Calculated properties

r2SCAN molecular dynamics predicts that one impact of a neutral 15 eV Ar atom on (2×1) O overlayer of 0.5 ML coverage on Mo(110), O in threefold hollows (incident along the normal, on a line that passes 0.97 Å from Mo 0.1 Å below the top and 1.70 Å from Mo at the top, slab at 0 K, depths below the host's highest atom, negative above it) (remark: one trajectory, not a mean) has a kinetic energy of the projectile (at 1.3 fs) of 15.03 eV, a kinetic energy of the projectile (at 8.9 fs) of 15.00 eV, a kinetic energy of the projectile (at 16.6 fs) of 14.74 eV, a kinetic energy of the projectile (at 24.4 fs) of 13.54 eV, a kinetic energy of the projectile (at 33 fs) of 7.29 eV and a kinetic energy of the projectile (at 37.4 fs) of 3.23 eV.
r2SCAN molecular dynamics predicts that one impact of a neutral 75 eV Ar atom on clean Si(100) surface with the p(2×2) buckled-dimer reconstruction (incident along the normal, aimed at a point 0.1 Å from the middle of the widest gap between the top atoms, on a line that passes 2.00 Å from Si 1.4 Å below the top and 0.10 Å from Si 2.7 Å below the top, slab at 0 K, depths below the host's highest atom, negative above it) (remark: one trajectory, not a mean) has a kinetic energy of the projectile (at 0.7 fs) of 75.03 eV, a kinetic energy of the projectile (at 4.1 fs) of 74.98 eV, a kinetic energy of the projectile (at 7.5 fs) of 74.67 eV, a kinetic energy of the projectile (at 10.9 fs) of 73.50 eV, a kinetic energy of the projectile (at 14.4 fs) of 69.81 eV and a kinetic energy of the projectile (at 18 fs) of 61.06 eV.
r2SCAN molecular dynamics predicts that one impact of a neutral 15 eV Ar atom on clean (100) surface of MgO (incident along the normal, aimed at a point 0.1 Å from the middle of the widest gap between the top atoms, on a line that passes 1.40 Å from O at the top and 1.45 Å from Mg at the top, slab at 0 K, depths below the host's highest atom, negative above it) (remark: the total energy wasn't well conserved; one trajectory, not a mean) has a kinetic energy of the projectile (at 74 fs) of 0.17 eV, a kinetic energy of the projectile (at 107 fs) of 2.14 eV, a kinetic energy of the projectile (at 125 fs) of 4.30 eV, a kinetic energy of the projectile (at 138.7 fs) of 5.06 eV, a kinetic energy of the projectile (at 151.8 fs) of 5.10 eV and a kinetic energy of the projectile (at 164.9 fs) of 5.07 eV.
r2SCAN molecular dynamics predicts that one impact of a neutral 5 eV Cl atom on bare W(110) (incident along the normal, on a line that passes 0.87 Å from W at the top and 0.84 Å from W 2.1 Å below the top, slab at 0 K, at the moment of the greatest force on the projectile) (remark: the total energy wasn't well conserved; one trajectory, not a mean) has a kinetic energy of the projectile of 2.09 eV.